Q: What does r²SCAN give for an O atom (bonded to 4 In at 2.10 to 2.28 Å) in a-In2O3 (pristine, quenched model 6) (remark: such values missed their lab check; a learned potential made the glass)?
A: The ¹⁷O C_Q is -2.48 MHz and the EFG tensor asymmetry is 0.64.

Q: What does r2SCAN-D4//ωB97X-D3(BJ) give for gaseous Ni(OH)(dmap) (name: (1-dimethylamino-2-propoxo)(hydroxo)nickel) (remark: not checked against measurements)?
A: The vertical ionisation energy (VIE) is 7.76 eV, the adiabatic ionization energy (AIE) is 7.36 eV, the electron affinity (vertical) is 0.26 eV, the adiabatic electron affinity (AEA) is 0.45 eV and the negative-ion vertical detachment energy is 0.96 eV.

Task: estimate the rev-vdW-DF2 result for an ordered monolayer of the alcohol C18H38O (R-OH → RO* + H*, R = octadecyl, H* on a surface anion) on bare tetragonal SrTiO3(001), SrO-ended (4.95 molecules per nm², 3 per cell) (remark: this kind of calculation missed its lab check).
Answer: adlayer thickness from the outermost atom of the uncoated surface to that of the adsorbates, disregarding hydrogen 21.3 Å

Q: What does r2SCAN + T-matrix and Boltzmann transport give for W on Ga's site in α-Ga2O3 (space group R-3c) (charge +3, no free-carrier scattering, 1e20 defects/cm³, averaged over directions) (remark: this method missed its lab check on dopants that give free carriers; the defect's scattering is probably a little low)?
A: The 300 K lattice thermal conductivity with phonon MFPs boundary-limited to 20 nm is 4.97 W m-1 K-1, the 300 K lattice thermal conductivity with phonon MFPs boundary-limited to 100 nm is 7.08 W m-1 K-1 and the 300 K lattice thermal conductivity with phonon MFPs boundary-limited to 1000 nm is 10.1 W m-1 K-1.

Task: estimate the result of a mean-field microkinetic model on optB88-vdW//rev-vdW-DF2 (worse than guessing on published processes) for thermal ALD of TiN on N/Ti-terminated TiN(100) from Ti(N(CH3)2)2Cl2, then NH3, then H2 (doses: 10 Pa for 2 s then 100 Pa for 10 s then 100 Pa for 10 s, with 5 s purges) (remark: this model missed its lab check; the model lacks some of a nitride's states, so a lack of growth may be false; growth from the precursor alone may be false; the model has no sink for the precursor's carbon, so any that stays limits growth; no growth of TiN; that may be false, as this functional puts deposition too far uphill).
Answer: net areal density of N atoms added per cycle at 100 °C 0.00 atoms/nm², net areal density of Ti atoms added per cycle at 100 °C 0.00 atoms/nm², net areal density of N atoms added per cycle at 200 °C 0.00 atoms/nm², net areal density of Ti atoms added per cycle at 200 °C 0.00 atoms/nm², net areal density of N atoms added per cycle at 300 °C 0.00 atoms/nm² and net areal density of Ti atoms added per cycle at 300 °C 0.00 atoms/nm²

Task: estimate the r²SCAN result for an In atom (neighbours O at 2.11, 2.17, 2.21 and 2.43 Å; H at 1.74 Å; nearest metal Ga at 3.09 Å; 1.74 Å from the defect) at an O vacancy with one H 2.5 Å away (charge -1; as H on metal; the missing O was bonded to 3 In and 1 Ga; the metals nearest to the vacant site are Ga at 1.6 Å, In at 2.1 Å, In at 2.2 Å, In at 2.4 Å and In at 3.6 Å) in a-In–Ga–Zn–O with cation ratio In:Ga:Zn = 10:1:1 (remark: not checked against measurements; a learned potential made the glass; the structure isn't a minimum in HSE06; metals trap two of the electrons, and in HSE06 such forms are almost never as stable as charge +1; without the cell's charged background, about 0.2 eV higher per unit of positive charge; with the core hole its sign may differ).
Answer: initial-state indium 1s core-electron binding energy minus its mean value in the film without defects 0.45 eV and ΔE_B(In 1s, initial state) with respect to the same site in the defect-free cell -0.38 eV

Q: What does r2SCAN+rVV10 give for an m-ZrO2 (-111) slab in vacuum (P21/c, 6 cation layers) (no surface passivation, Dy incorporated on Zr sites of the uppermost cation layer, 2 per 44 Å² cell along with 1 oxygen vacancy) (remark: not checked against measurements; the k-mesh can miss a band edge; 4f levels left out)?
A: The ionization energy of the surface near the dopants is 5.87 eV, the ionization energy (IE) on the side opposite the dopants is 6.85 eV, the dopant-side electron affinity is 1.97 eV, the EA (far face) is 2.95 eV and the calculated band gap (counting any surface states) is 3.90 eV.

Q: What does binary-encounter-Bethe (BEB) theory on G0W0 levels//ωB97X-D3(BJ) give for gaseous TeH(iPr) (name: hydrido(isopropyl)tellurium) (remark: not checked against measurements)?
A: The σ_ion (total, electron impact, 10 eV) is 0.734 Å², the σ_ion (total, electron impact, 12 eV) is 1.69 Å², the σ_ion (total, electron impact, 15 eV) is 3.64 Å², the σ_ion (total, electron impact, 20 eV) is 7.12 Å², the σ_ion (total, electron impact, 30 eV) is 11.7 Å² and the σ_ion (total, electron impact, 50 eV) is 14.8 Å².

Q: What does HSE06 give for hafnium-site aluminum adjacent to hafnium-site silicon in hafnium zirconate (HfZrO4) (space group #7) (polar orthorhombic phase, Hf and Zr in alternate (001) planes, charge 0, spin 1/2, about C1 symmetry, nucleus: O with 1 Al at 1.83 Å and 1 Zr at 2.15 Å, with the most spin) (remark: a lower, rearranged state exists)?
A: The l = 1 component of the spin population in the atom's PAW sphere is 0.580 electrons.

Task: estimate the r²SCAN result for Ru on the Si site at the (112)[1-10] symmetric tilt grain boundary in C11b WSi2 (solute on the Si site 2.8 Å away from the interface plane, boundary area of 0.82 nm² per solute atom) (remark: not checked against measurements).
Answer: segregation energy relative to a substitutional site in bulk WSi2 (negative = favorable segregation) -1.07 eV

Q: What does r2SCAN molecular dynamics give for the recoil ejection of Zn from the surface of hydroxylated wurtzite ZnO(0001), with 5.6 bridging OH per nm² (PKA: Zn with 4 Zn–O bonds to the surface, depth from topmost atom: 2.37 Å, E_PKA = 12.24 eV, direction: outward normal, cell: 1.08 nm², temperature: 0 K, one trajectory)?
A: The potential energy change at 8.8 fs is 0.92 eV, the potential energy change at 17.8 fs is 2.68 eV, the potential energy change at 28.23 fs is 4.20 eV, the potential energy change at 41.73 fs is 6.36 eV, the potential energy change at 56.73 fs is 7.43 eV and the potential energy change at 73.23 fs is 8.08 eV.

Q: What does RPBE on rescaled r2SCAN geometries give for a free-standing 2.08 nm thick (0001) film of Pt2Al3 (space group P-3m1) (20 atomic layers, both faces Al-terminated and cut 0.97 Å above the next Pt layer, 300 K, current along [1-100]) (remark: not checked against measurements)?
A: The width-normalised Sharvin conductance G_Sh/W is 12.3 G₀/nm, the ballistic conductance per unit cross-sectional area is 0.453 ×10¹⁵ S/m², the Sharvin conductance per unit area relative to the bulk value is 0.953 and the σ/σ_bulk in the constant relaxation time approximation with τ = τ_bulk is 0.926.

Task: estimate the PBE0-D3(BJ)//ωB97X-D3(BJ) result for the gas-phase protolysis MoH2(EtCp)2 + HI → MoH2(EtCp)I + EtCpH (EtCpH: 1-ethylcyclopentadiene) (remark: the same calculation in ωB97M-V missed its lab check on transition metals' reaction enthalpies).
Answer: reaction enthalpy ΔH_r (298 K) 126.7 kJ/mol

Q: What does r²SCAN give for N diffusion along the coincidence interface of Cu(111) with Ti(0001) (heterointerface cell of 4:3 surface cells at 30°, Ti lattice strained to fit by -0.6% and -0.6%) (remark: this method missed its lab check; an idealized interface; metastable, as the host can rebuild around the defect; the defect probably lies lower away from the interface)?
A: The segregation energy, E_seg, with respect to the most stable bulk site in Cu (negative for attraction) is -3.77 eV.

Task: estimate the LAK on r2SCAN geometries result for a Ga atom (bonded to 5 O; 3.50 Å from the defect) at an O vacancy (charge 0; the missing O was bonded to 3 Ga; nearest metals Ga at 1.3 Å, Ga at 1.4 Å, Ga at 3.0 Å, Ga at 3.2 Å and Ga at 3.5 Å) in amorphous Ga-Zn oxide (Ga:Zn = 5:1) (remark: such values missed their lab check; a learned potential made the glass; includes a lasting rearrangement of the glass).
Answer: ⁷¹Ga quadrupolar coupling constant C_Q 10.4 MHz

Task: estimate the harmonic transition-state theory on RPBE//rev-vdW-DF2 result for the reaction HfCp2NCl* → HfCp2Cl* + N* on Hf/N-terminated HfN(100) (remark: only an estimate, as no saddle converged).
Answer: base-10 logarithm of the forward reaction rate constant in s⁻¹ at 200 °C -25.8, base-10 logarithm of the forward reaction rate constant in s⁻¹ at 300 °C -19.4, base-10 logarithm of the forward reaction rate constant in s⁻¹ at 400 °C -14.9 and base-10 logarithm of the per-site reverse rate constant in s⁻¹ at 300 °C and unit coverages 6.3

Task: estimate the r²SCAN result for a Zn atom (bonded to 4 O; 3.00 Å from the defect) at an O vacancy with two H 4.1 and 4.2 Å away (charge 0; as two H on metals; the missing O was bonded to 4 In; the metals nearest to the vacant site are In at 2.3 Å, In at 2.6 Å, In at 2.6 Å, In at 2.8 Å and Zn at 3.0 Å) in amorphous In-Zn oxide (In:Zn = 1:2) (remark: not checked against measurements; a learned potential made the glass; with the core hole its sign may differ).
Answer: initial-state zinc 1s core-electron binding energy minus its mean value in the film without defects -0.26 eV and ΔE_B(Zn 1s, initial state) with respect to the same site in the defect-free cell -0.06 eV

Q: What does r2SCAN+rVV10 give for (Ca, Hf) co-doped layered hexagonal GaN with 16.7% Ca and 16.7% Hf on the cation sites, layers held flat (epitaxially strained to the (0001) plane of the wurtzite phase at +2% biaxial strain, single Ga32Ca8Hf8N48 SQS)?
A: The effective number of nearest neighbors of Ga is 3.4, the average bond length of Ga is 1.929 Å, the effective number of nearest neighbors of Ca is 4.5, the average bond length of Ca is 2.262 Å, the effective number of nearest neighbors of Hf is 4.3 and the average bond length of Hf is 2.072 Å.

Q: What does r2SCAN with HSE06 band edges give for magnesium-site gadolinium in Mg1 Se8 Zn7 (space group #216) (ordered alloy, elemental reference states for all atomic chemical potentials) (remark: the guest's 4f shell is frozen; not checked against measurements)?
A: The defect formation energy at mid-gap is -0.66 eV and the most stable charge state with the Fermi level at midgap is 1 e.

Q: What does r2SCAN ΔSCF on r2SCAN+rVV10 geometries give for a B atom (bonded to 3 F, and to O of the surface) of intact adsorbed BF3 on clean anatase-TiO2(101) slab (0.86 nm⁻² coverage) (remark: not checked against measurements)?
A: The shift in B 1s core ionisation energy relative to boron attached to 3 F in BF3 gas is -3.86 eV, the initial-state part of BE(B 1s) − BE(1s of B bonded to 3 F in BF3 gas) is -1.28 eV and the B 1s final-state shift (screening part only) vs. B bonded to 3 F in BF3(g) is -2.58 eV.

Q: What does r2SCAN+rVV10//rev-vdW-DF2 give for the reaction 2 Zn(C2H5)2(g) + WO2Cl2(g) → W(s) + 2 Zn(C2H5)Cl(g) + C2H4(g) + 2 CO(g) + 3 H2(g) (remark: this method missed its lab check, putting depositions too far uphill)?
A: The reaction energy (electronic) is 3.94 eV, the ΔG_rxn (200 °C, each gas at 1 bar) is 0.10 eV, the ΔG_rxn (300 °C, each gas at 1 bar) is -0.56 eV and the ΔG_rxn (400 °C, each gas at 1 bar) is -1.22 eV.

Task: estimate the LAK on r2SCAN geometries result for Zn-substituted GaP (F-43m, 3.12% Zn occupancy on the Ga site, 7.7×10²⁰ cm⁻³) (periodically doped with neutral impurities, r2SCAN cell parameters from before doping, excluding SOC) (remark: not checked against measurements).
Answer: VBM shift upon doping, with host-core alignment 0.098 eV, spectral weight P_Km(k) of the valence band edge state 97 %, Zn-projected weight of the valence-band edge 2.5 %, doping-induced conduction band edge shift (aligned at the host cores) 0.064 eV, remaining spectral weight at the bottom of the conduction band 99 % and proportion of the CBM wavefunction residing on Zn 0.8 %

Task: estimate the transition-state theory on r2SCAN+rVV10 result for one adsorbed tungsten atom at a step with a triangular microfacet (B type) on the (0001) surface of osmium (remark: this method missed its lab check on barriers).
Answer: per-path rate constant for adatom hopping on the terrace at 25 °C 0.33 s⁻¹, per-path rate constant for adatom hopping on the terrace at 100 °C 130 s⁻¹, per-path rate constant for adatom hopping on the terrace at 250 °C 120000 s⁻¹ and per-path rate constant for adatom hopping on the terrace at 400 °C 5e+06 s⁻¹

Task: estimate the HSE06 result for As on Si's site in β-Si3N4 (space group P63/m) (charge -3, As relaxed off the site, like an interstitial beside a vacancy).
Answer: on-site IFC of As (softest axis) 7.6 eV/Å², As self-force constant in the principal direction of intermediate stiffness 15.7 eV/Å² and on-site force constant of As along the stiffest direction 25.0 eV/Å²

Task: estimate the RPBE result for diffusion of the pair of substitutional Cl and a vacancy on Sc sites along the Σ5 (210)[001] symmetric tilt grain boundary in L12 Al3Sc (remark: not checked against measurements; a path might leave an antisite behind; a lower path may exist).
Answer: migration barrier E_m, [001] direction 1.74 eV

Task: estimate the HSE06 result for gallium-site scandium adjacent to a gallium vacancy in gallium mononitride (GaN) (charge 0, spin 3/2, about Cs symmetry, nucleus: Ga with 4 N at 1.92 to 1.95 Å, 1.92 Å from the atom with the most spin, mean of 2 alike) (remark: the isotropic part lacks core polarization).
Answer: ⁶⁹Ga isotropic hyperfine coupling -33.8 MHz and dipolar hyperfine coupling T(⁶⁹Ga) (A∥ = A_iso + 2T) -0.29 MHz

Task: estimate the HSE06 on r2SCAN geometries result for a Ga atom (bonded to 4 O; 3.13 Å from the defect) at an O vacancy holding two H (charge 0; as two H on metals; the missing O was bonded to 2 Ga and 1 Zn; nearest metals Ga at 1.7 Å, Ga at 2.0 Å, Zn at 2.4 Å, Zn at 3.0 Å and Zn at 3.3 Å) in amorphous Ga-Zn oxide (Ga:Zn = 1:1) (remark: such values missed their lab check; a learned potential made the glass).
Answer: ⁷¹Ga quadrupolar coupling constant C_Q -11.8 MHz

Q: What does r2SCAN+rVV10 give for a w-Ga0.67Sc0.33N(0001) capacitor (Ta(110) electrodes, shorted, V = 0) (8-cation-plane film, ordering with zigzag chains of the rarer cation, bcc Ta electrodes strained to the film lattice, single-domain polarization) (remark: not checked against measurements)?
A: The lower principal misfit strain in the electrode fitted to the film (+ tensile, − compressive) is 4.3 % and the upper principal value of the electrode's lattice-mismatch strain when fitted to the film (positive if stretched) is 6.4 %.

Task: estimate the TASK on r2SCAN+rVV10 geometries result for Sn_In-substituted γ-InSe (R3m) at an Sn fraction of 2% on the In site, 3.4×10²⁰ cm⁻³ (bulk layered crystal, periodic array of neutral dopants, site beside 3 Se and 1 In (in its layer's upper half, along z), at the undoped r2SCAN+rVV10 lattice, site symmetry m, no spin-orbit coupling) (remark: not checked against measurements; another form is close in energy, and other methods may prefer it).
Answer: calculated mean energy of the in-gap dopant band (majority spin, VBM = 0) 0.93 eV, calculated minimum energy E_min of the impurity-derived majority-spin gap states (vs. VBM) 0.84 eV, calculated energy above E_v of the top of the majority-spin impurity band in the band gap 0.95 eV, occupancy of the majority-spin in-gap impurity band 100 %, Sn character of the majority-spin in-gap impurity band 21 % and projection of the spin-up (majority) in-gap impurity band onto the atoms adjacent to Sn 48 %

Task: estimate the r2SCAN + T-matrix and Boltzmann transport result for interstitial C in zinc-blende BP (space group F-43m) (neutral, 1e20 defects/cm³) (remark: this method missed its lab check).
Answer: 300 K lattice thermal conductivity with phonon MFPs boundary-limited to 20 nm 25.6 W m-1 K-1, 300 K lattice thermal conductivity with phonon MFPs boundary-limited to 100 nm 52.8 W m-1 K-1 and 300 K lattice thermal conductivity with phonon MFPs boundary-limited to 1000 nm 82.7 W m-1 K-1

Q: What does HSE06 on r2SCAN+rVV10 geometries give for polar o-HfO2 co-doped with cation-site Al (6.25%) and anion-site H (3.12%) (stress-free, single Hf30Al2O62H2 special quasirandom structure, collective polarization reversal through the Pbcm intermediate with oxygen crossing the cation planes)?
A: The calculated band gap (at the transition state) is 5.96 eV.

Q: What does optB88-vdW//rev-vdW-DF2 give for the reaction NiCp(NO)* → Ni(Cp)* + NO* on Ni/Si-terminated NiSi(111) precovered with 2.6 Si per nm² (1.16 nm² surface supercell) (remark: the same calculation in rev-vdW-DF2 missed its lab check on clean surfaces' barriers)?
A: The transition-state energy referenced to the vapor-phase reactant is -1.79 eV and the ΔE_a,app (covered − clean), with gas-phase reference states is 0.79 eV.